1. La1 P2 Ru2 (#139), (101) surface, 7.6 Å thin film: PBE average distance from each atom to its closest neighbor 2.470 Å, distance between the top and bottom atomic planes of the slab 6.467 Å, closest atom–atom distance 2.273 Å
2. t-LaNbO4, (001) surface, 11.7 Å thin film: PBEsol electron affinity χ 3.01 eV
3. SnZnS2, sheet: WC (remark: doubtful) electron affinity χ 4.42 eV
4. Fe4 Ni1 (#69): PBE density of states N(E) averaged over approximately E_F ± 0.2 eV 0.961 states/eV per atom, highest spin magnetic moment among all atomic sites 2.592 μB
5. Br3 Cs1 Zn1 (#194): PET-OMat-S (machine-learned potential) G_VRH 3.92 GPa, Hill-averaged Young's modulus 10.57 GPa, elastic stiffness coefficient c11 18.56 GPa, elastic stiffness coefficient c12 7.62 GPa, elastic stiffness coefficient c13 4.22 GPa, elastic stiffness coefficient c33 36.88 GPa
6. Ni1 Pt1 W1 (#44), (010) surface, 5.6 Å thin film: PBEsol work function φ 4.97 eV
7. TaSi2 (P3212), neutral O interstitial, 27-atom cell: r2SCAN displacement d_max of the most displaced host atom 0.201 Å
8. O4 Ti1 W1 (#44), (100) surface, 8.0 Å thin film: revPBE (remark: doubtful: it includes the strain energy of another functional's geometry) surface energy per unit area 0.38 J/m^2
9. Cd1 S2 Zn1 (#160), (11-20) surface, 5.9 Å thin film: HSE06 calculated energy band gap 3.27 eV
10. NbCrP (Pnma), (001) surface, 3.7 Å film: PBE+rVV10L (remark: doubtful: differences from other cells or methods may come from unequal k-meshes, smearings or other settings) spin polarization around the Fermi energy -19.36 %
11. TiWGa6 (C2/m), (010) surface, 9.5 Å film: PET-MAD-S 1.6 (machine-learned potential) surface energy per unit area 1.47 J/m^2
12. PtPdSi (I-4m2), (100) surface, 10.1 Å film: PET-OMAD-S (machine-learned potential) (remark: doubtful) surface energy per unit area 1.54 J/m^2
13. rock salt PbSe, (001) surface, 6.1 Å thin film: PBEsol electron affinity χ 3.26 eV; vs measured: PbSe (Fm-3m): electron affinity = 4.2 eV
14. Ag1 In1 Te2 (#113), (100) surface, 11.0 Å thin film: PBE ionization potential (IP) 5.09 eV
15. Au1 I4 Tl1 (#14), free-standing 2D crystal, 1 monolayer: rev-vdW-DF2 electron affinity χ 5.43 eV
16. cristobalite-type BPO4, neutral native P interstitial (P_i), 30-atom host supercell, chemical potentials taken from the elemental phases: LDA (remark: doubtful: it includes the strain energy of another functional's geometry) E_f 4.83 eV
17. Ga1 In2 Te3 (#164), I replacing Te (I_Te) (next to 6 In), on 1 of 12 sublattice sites: MACE-MPA-0 (machine-learned potential) substitution energy E_sub -0.10 eV
18. Cd1 Mg4 Se5 (#160): PBE mean atomic volume 27.5 Å³/atom
19. Cd3 S4 Se1 Zn2 (#8), neutral Zn vacancy (V_Zn) (next to 3 S and 1 Se), 30-atom supercell: PBE average outward breathing displacement of the defect's nearest neighbours 0.019 Å, displacement d_max of the most displaced host atom 0.331 Å
20. C1 Ge3 Si4 (#160), Co replacing Si (Co_Si) (site 2 of 2), 1-in-16 doping, with +3% equibiaxial strain parallel to (111): PBE (remark: doubtful: it includes the strain energy of another functional's geometry) substitution energy E_sub 0.54 eV
21. Al1 Co1 Cu1 (#107): MACE-MPA-0 (machine-learned potential) mean atomic volume 11.8 Å³/atom
22. Hf1 O8 Ti1 Zr2 (#42): PBE a-axis length 7.158 Å, length of lattice vector b 7.160 Å, unit-cell parameter c 10.51 Å
23. SiSn (Pmm2), (100) surface, 6.4 Å film, hydrogen-capped: PBE ionization potential (IP) 4.72 eV
24. Mo3 Na1 Se3 (#176), (0001) surface, 8.9 Å thin film: PBE (remark: doubtful: the gap is so narrow that the bands may be crossed or inverted) calculated energy band gap 0.03 eV